## CH3NCH2 adsorbed on Mo(111)
optB88-vdW//rev-vdW-DF2 results
remark: the same calculation in rev-vdW-DF2 missed its lab check on binding energies
harmonic free energy of adsorption at 10 Pa (200 °C): -0.99 eV
harmonic free energy of adsorption at 10 Pa (300 °C): -0.72 eV
harmonic free energy of adsorption at 10 Pa (400 °C): -0.46 eV

## SiCl2(CH3)2 adsorbed on Ir(111)
optB88-vdW//rev-vdW-DF2 results
remark: the same calculation in rev-vdW-DF2 missed its lab check on binding energies
harmonic free energy of adsorption at 10 Pa (200 °C): 0.55 eV
harmonic free energy of adsorption at 10 Pa (300 °C): 0.79 eV
harmonic free energy of adsorption at 10 Pa (400 °C): 1.03 eV

## MoOBr on Si-terminated tetragonal MoSi$_2$(112)
rev-vdW-DF2 results
remark: this method missed its lab check on binding energies
harmonic free energy of adsorption at 10 Pa (200 °C): -4.28 eV
harmonic free energy of adsorption at 10 Pa (300 °C): -3.99 eV
harmonic free energy of adsorption at 10 Pa (400 °C): -3.69 eV

## H$_2$O_ads on tungsten (110)
r2SCAN+rVV10//rev-vdW-DF2 results
remark: the same calculation in rev-vdW-DF2 missed its lab check on binding energies
harmonic free energy of adsorption at 10 Pa (200 °C): 0.23 eV
harmonic free energy of adsorption at 10 Pa (300 °C): 0.44 eV
harmonic free energy of adsorption at 10 Pa (400 °C): 0.66 eV

## SiBr$_3$Cl on Si-terminated tetragonal WSi$_2$(112)
rev-vdW-DF2 results
remark: this method missed its lab check on binding energies
harmonic free energy of adsorption at 10 Pa (200 °C): 0.79 eV
harmonic free energy of adsorption at 10 Pa (300 °C): 1.05 eV
harmonic free energy of adsorption at 10 Pa (400 °C): 1.30 eV

## HI/CoSi$_2$(111) (Si-terminated)
rev-vdW-DF2 results
remark: this method missed its lab check on binding energies; some starts fell apart, so it may be short-lived
harmonic free energy of adsorption at 10 Pa (200 °C): 0.75 eV
harmonic free energy of adsorption at 10 Pa (300 °C): 0.96 eV
harmonic free energy of adsorption at 10 Pa (400 °C): 1.17 eV

## Al(CH$_3$)F$_2$/Al$_3$Ti(110) (Al-terminated)
r2SCAN+rVV10//rev-vdW-DF2 results
remark: the same calculation in rev-vdW-DF2 missed its lab check on binding energies
harmonic free energy of adsorption at 10 Pa (200 °C): -0.80 eV
harmonic free energy of adsorption at 10 Pa (300 °C): -0.54 eV
harmonic free energy of adsorption at 10 Pa (400 °C): -0.28 eV

## H2 adsorbed on Ni-terminated δ-Ni2Si(100) (axes b < a < c)
r2SCAN+rVV10//rev-vdW-DF2 results
remark: the same calculation in rev-vdW-DF2 missed its lab check on binding energies
harmonic free energy of adsorption at 10 Pa (200 °C): 0.25 eV
harmonic free energy of adsorption at 10 Pa (300 °C): 0.44 eV
harmonic free energy of adsorption at 10 Pa (400 °C): 0.64 eV

## CH$_2$CHCHCH$_2$* on Si-terminated C54-TiSi$_2$(111)
r2SCAN+rVV10//rev-vdW-DF2 results
remark: the same calculation in rev-vdW-DF2 missed its lab check on binding energies
harmonic free energy of adsorption at 10 Pa (200 °C): 0.01 eV
harmonic free energy of adsorption at 10 Pa (300 °C): 0.29 eV
harmonic free energy of adsorption at 10 Pa (400 °C): 0.57 eV

## SiH$_3$OC(CH$_3$)(CHC(CH$_3$)(O))/IrSi(011) (Si-terminated, cell axes b < a < c)
r2SCAN+rVV10//rev-vdW-DF2 results
remark: the same calculation in rev-vdW-DF2 missed its lab check on binding energies; a lower, chelated state may have been missed
harmonic free energy of adsorption at 10 Pa (200 °C): -0.72 eV
harmonic free energy of adsorption at 10 Pa (300 °C): -0.41 eV
harmonic free energy of adsorption at 10 Pa (400 °C): -0.10 eV

## cyclo[CH(SiH3)CHCHCHCH] adsorbed on Ni/Si-terminated NiSi(111)
rev-vdW-DF2 results
remark: this method missed its lab check on binding energies
harmonic free energy of adsorption at 10 Pa (200 °C): -0.33 eV
harmonic free energy of adsorption at 10 Pa (300 °C): -0.02 eV
harmonic free energy of adsorption at 10 Pa (400 °C): 0.28 eV

## O$_3$_ads on nickel (111)
rev-vdW-DF2 results
remark: this method missed its lab check on binding energies; a stray imaginary mode, so a lower structure may lie near; some starts fell apart, so it may be short-lived
harmonic free energy of adsorption at 10 Pa (200 °C): -1.76 eV
harmonic free energy of adsorption at 10 Pa (300 °C): -1.52 eV
harmonic free energy of adsorption at 10 Pa (400 °C): -1.28 eV